Computed values

With mBEEF, we obtain for Ga2S4Sb (I4/m, tetragonal) (+2.4% biaxial strain in the (001) plane) (remark: doubtful: a missing or small moment may come from starting with too little spin, or none) an electronic density of states near the Fermi level (within about 0.2 eV) of 0.701 states/eV per atom. Calculations on AlBN2 (R3m, rhombohedral) with SCAN0 yield a computed band gap E_g of 5.56 eV. Calculations on Nb2PtAu (P4/mmm) with PET-OMat-S (machine-learned potential) (remark: without LO-TO splitting) yield a highest phonon wavenumber at q = 0 (without LO–TO splitting) of 216 1/cm. With HSE12, we obtain for InNi2PdSb (P3m1, trigonal) (at 10 GPa) (remark: without LO-TO splitting) a highest phonon wavenumber at q = 0 (without LO–TO splitting) of 306 1/cm. With LC-ωPBE, we obtain for Pb3MgSnS5 (R3m) a computed band gap E_g of 4.26 eV. Calculations on CdCsLiS2 (I-4m2, tetragonal) with PET-OMat-S (machine-learned potential) yield an enthalpy of formation of -1.08 eV/atom. Calculations on BeMg2S4Zn (R3m, rhombohedral) with PET-OMat-S (machine-learned potential) yield a lowest ω_opt(Γ) (< 0 if imaginary) of 30.84 1/cm, an orientation-averaged phonon thermal conductivity at 300 K of 7.522 W/(m K), a κ_ph(300 K) perpendicular to the c axis of 9.049 W/(m K), a κ_L,c(300 K) of 4.469 W/(m K) and a mean κ_lat of the monoisotopic crystal at T = 300 K of 7.738 W/(m K). Calculations on CHgN2 (P2_1/c, monoclinic) (-3% biaxial strain in the (010) plane) with rVV10 yield a computed band gap E_g of 1.42 eV. With LDA, we obtain for ordered RbIBr0.5Cl0.5 (Cm, monoclinic) (+1.12% shear strain between [001] and [010]) a computed band gap E_g of 1.69 eV. Calculations on A-type O3Y2 (at 8 GPa) with QSGW yield a computed band gap E_g of 7.21 eV. When O3Y2 (Ia-3) at ambient pressure is measured, the band gap is 5.5 eV. With r2SCAN+D3(BJ)-ATM, we obtain for K3ORb3Se2 (Fmm2, orthorhombic) (on the lattice of Rb3K3OTe2) (remark: without LO-TO splitting) a highest phonon wavenumber at q = 0 (without LO–TO splitting) of 329 1/cm. Calculations on ordered Cd0.75Zn0.25Se0.75Te0.25 (Pm, monoclinic) (-0.8% biaxial strain in the (010) plane) with HSE06 yield a lowest ω_opt(Γ) (< 0 if imaginary) of 36.60 1/cm. Calculations on C49 HfSi2 with SOGGA yield a lowest ω_opt(Γ) (< 0 if imaginary) of 119.6 1/cm. With r2SCAN, we obtain for Hf2OTi2 (P4/mmm, tetragonal) (on the lattice of Hf2Zr2O) an electronic density of states near the Fermi level (within about 0.2 eV) of 0.715 states/eV per atom. With r2SCAN, we obtain for Ag2Rh3Sb (P-3m1, trigonal) (-2.4% biaxial strain in the (0001) plane) a cell parameter a of 4.362 angstrom, a lattice constant c of 5.594 angstrom, a density of 11.64 g/cm³, a mean nearest-neighbor separation of 2.647 angstrom, a distance from silver to the closest atom in its first coordination shell of 2.644 angstrom and a maximum first-shell Ag–neighbour separation r_max of 3.209 angstrom. With LDA, we obtain for NaO8S2Sc (P-3m1, trigonal) an enthalpy of formation of -2.33 eV/atom. Calculations on Al2Sc3Zn (P4/mmm, tetragonal) (-1.5% biaxial strain in the (110) plane) with PBEsol yield a lowest ω_opt(Γ) (< 0 if imaginary) of 122.6 1/cm. Calculations on BaCoNiO6Sr (F-43m, cubic) with AM05 yield a computed band gap E_g of 0.00 eV. Calculations on Ag2RhTi (I4/mmm, tetragonal) with rev-vdW-DF2 yield a lowest ω_opt(Γ) (< 0 if imaginary) of 58.69 1/cm. Calculations on LiInO2 (P3m1) with PBEsol (remark: without LO-TO splitting) yield a highest phonon wavenumber at q = 0 (without LO–TO splitting) of 581 1/cm. With PBEsol, we obtain for clausthalite (PbSe) a computed band gap E_g of 0.16 eV. Measurements on it find a band gap of 0.27 eV (halite). With PBEsol, we obtain for Ni5Ta (P-62m, hexagonal) (-4.5% uniaxial strain along [0001]) (remark: doubtful: the average over energy may be far from the value at the Fermi level itself, and can even change the other way) an electronic density of states near the Fermi level (within about 0.2 eV) of 0.741 states/eV per atom. With PET-OMAD-S (machine-learned potential), we obtain for Li5Na (P-62m, hexagonal) a transverse sound velocity v_t of the polycrystalline aggregate of 2.334 km/s and a Debye temperature from elastic constants of 275.2 K. Calculations on ordered Ba0.5Ca0.5SnO3 (Imm2, orthorhombic) with PBEsol (remark: without LO-TO splitting) yield a highest phonon wavenumber at q = 0 (without LO–TO splitting) of 715 1/cm.